strontium cobalt hydride Sr2CoH5 (space group #107) by HSE -> calculated E_g (direct) 1.069 eV
lead bismuth tantalum oxide Pb2BiTaO6 (space group #12) by HSE06@PBE -> calculated E_g (direct) 3.235 eV
C10H8As3O6V (space group #5) by HISS -> calculated E_g (direct) 2.849 eV
calcium titanium fluoride CaTiF6 (space group #166) by M06-SX -> calculated E_g (direct) 7.478 eV
Cr-Al compound CrAl (space group #227), -1.5% biaxial strain parallel to (110) by rMS-RPBEl -> calculated E_g (direct) 0.857 eV
PbSbAsO6 (space group #149) by HSE -> calculated E_g (direct) 3.843 eV, hole effective mass m_h* harmonically averaged over directions 0.601 m₀
strontium tin titanium oxide SrSn3Ti4O12 (space group #38), under 16 GPa by GW (G₀W₀@r2SCAN) -> calculated E_g (direct) 2.264 eV
Pb2ScBiSn2O9 (space group #65) by MS2 -> calculated E_g (direct) 2.141 eV
AsNS2F6 (space group #12), under 2 GPa by N12-SX -> calculated E_g (direct) 3.349 eV
Pb2CdO2I2 (space group #12) by DSH -> calculated E_g (direct) 3.671 eV
Si3GeC2 (space group #36), under uniaxial strain of -0.5% in the [100] direction by HSEsol -> calculated E_g (direct) 2.031 eV
HfZr3S3Se5 (space group #8), sheared by +4.5% between the [010] and [100] axes by HSE06+D3 -> calculated E_g (direct) 1.196 eV, strain energy 1.325 meV atom⁻¹, shearing stress (τ) 0.352 GPa
AuS2TaO7 (space group #63), at the lattice parameters of AgS2TaO7 by HSE06+D3(BJ) -> calculated E_g (direct) 2.924 eV, median energy of optical transitions 9.100 eV
CBrN (space group #59), at the lattice parameters of CClN by PBEsol+D3(BJ) -> calculated E_g (direct) 4.882 eV
C12H12Cl4N2Ni (space group #2), at the lattice parameters of C12H12Cl4N2Pd by r2SCAN+D3(BJ) -> calculated E_g (direct) 0.729 eV
CS2 (space group #136), under 2 GPa by rSCAN -> calculated E_g (direct) 2.691 eV